- rhombohedral potassium hexafluoroarsenate in R-3m, vacant fluorine site (Va<sub>F</sub>): r2SCAN with HSE06 band edges (1+/0) level relative to the valence band maximum 4.18 eV, (1+/0) level's depth below the conduction band minimum 3.78 eV, (0/1-) level relative to the valence band maximum 5.52 eV, (0/1-) level's depth below the conduction band minimum 2.44 eV
- monoclinic Cs<sub>4</sub>PbO<sub>3</sub> in P2<sub>1</sub>, (001) surface, top layer O, then Cs: r2SCAN+rVV10 isotropic surface stress f (tensile positive) 0.1 N/m
- monoclinic CaMnSi<sub>2</sub>O<sub>6</sub> in C2/c, (110) surface, top layer O, then Mn, from the bulk band edges: hybrid DFT (HSE06) IP 6.57 eV
- tetragonal SmOs<sub>4</sub>B<sub>4</sub> in P4<sub>2</sub>/n, (110) surface, top layer B, then Os: DFT (r2SCAN) work function φ 5.23 eV
- cubic ordered Ga<sub>0.75</sub>Al<sub>0.25</sub>Sb in P-43m, (210) surface, top layer half a plane of Sb, then 2 Ga, from the bulk band edges: hybrid DFT (HSE06) IP 4.74 eV
- tetragonal ZnBeSi<sub>2</sub>N<sub>4</sub> in I-4, aluminum dopant on a zinc site (Al<sub>Zn</sub>), in the growth that favours it most: r2SCAN with HSE06 band edges E<sub>form</sub> at the VBM (q = +1) -2.92 eV, E<sub>form</sub> at the VBM (q = 0) 1.79 eV
- cubic yttrium oxide, nitrogen dopant on an oxygen site adjacent to a germanium dopant on an yttrium site (N<sub>O</sub>–Ge<sub>Y</sub>): hybrid DFT (HSE06) (remark: Ge_Y–N_O(+5) may not be converged) (5+/4+) level relative to the valence band maximum 0.31 eV, (5+/4+) level's depth below the conduction band minimum 5.35 eV
- cubic Cs<sub>2</sub>KFeF<sub>6</sub> in Fm-3m, (111) surface, top layer half a plane of K, then Cs: r2SCAN+U calculated forbidden gap width at the crystal surface 3.79 eV
- triclinic Na<sub>2</sub>SiO<sub>2</sub>(OH)<sub>2</sub>·4H<sub>2</sub>O in P-1, electron self-trapping: r2SCAN+rVV10 (remark: no self-trapped carrier was found) self-trapping energy 0.00 eV
- C8H14ClGaN6S2 in P-1, F on Cl's site, in equilibrium with the phases into which the crystal would decompose: r2SCAN+rVV10 with HSE06 band edges E<sub>form</sub> at the VBM (q = 0) -0.03 eV
- CePd2As2 in #139, (001) face, a half layer of Ce termination above As: DFT (r2SCAN) work function φ 2.45 eV
- famatinite Cu3SbS4 in I-42m, (001) surface, ending in half a plane of Cu over 2 S: DFT (r2SCAN) isotropic surface stress f (tensile positive) -0.1 N/m
- tetragonal Ag<sub>2</sub>InBSe<sub>4</sub> in I-4, vacant selenium site (Va<sub>Se</sub>): DD-RSH-CAM (remark: further charges may be stable) (2+/0) level relative to the valence band maximum 0.67 eV, (2+/0) level's depth below the conduction band minimum 1.17 eV
- orthorhombic magnesium heptaboride in Imma, silicon dopant on a boron site (Si<sub>B</sub>), site 8h at 0 0.14 0.38, in the growth that favours it most: r2SCAN with HSE06 band edges (remark: further charges may be stable) E<sub>form</sub> at the VBM (q = +1) 0.56 eV, E<sub>form</sub> at the VBM (q = 0) 2.71 eV
- monoclinic BaAs<sub>2</sub>O<sub>6</sub> in C2/c, chromium dopant on an arsenic site (Cr<sub>As</sub>), site 4e at 0 0.69 0.25: r2SCAN with HSE06 band edges (2-/3-) level relative to the valence band maximum 4.72 eV, (2-/3-) level's depth below the conduction band minimum 0.28 eV
- monoclinic barium vanadium sulfide in Cc, (010) surface, top layer S, then Ba, from the bulk band edges: DFT (r2SCAN) IP 3.97 eV